Simulation summary

MgHg3S4 (P-43m) by LDA (remark: doubtful: the gap is so narrow that the bands may be inverted) => electron effective mass 0.04 m0
MgSe$_2$ (Pnnm, orthorhombic), on the lattice of MgTe2 by PBEsol => wavenumber of the lowest-lying optical phonon at the Brillouin zone centre (negative if imaginary) 52.14 1/cm
CoIr$_3$Sb$_4$Te$_4$ (R3, rhombohedral), +1.2% biaxial strain in the (0001) plane by HSE06 => computed electronic band gap 1.14 eV
Mo$_2$Ru$_3$Al (Cmmm, orthorhombic) by r²SCAN+SOC => volume 14.2 A^3/atom
CdZn2Se3 (Imm2), at 2 GPa by r2SCAN => wavenumber of the lowest-lying optical phonon at the Brillouin zone centre (negative if imaginary) 48.24 1/cm, mean electronic dielectric constant ε$_∞$ 6.451, directionally averaged long-wavelength refractive index 2.540
ordered LiI$_{0.5}$Br$_{0.5}$ (I$\bar{4}$2d, tetragonal) by vdW-DF-cx => electron effective mass 0.37 m0
LiSr$_2$AsO (P4/mmm, tetragonal) by rMS-RPBEl => volume 22.0 A^3/atom
In$_3$AlSb$_2$As$_2$ (C2, monoclinic) by SevenNet-0 (machine-learned potential) => Debye temperature from elastic constants 185.1 K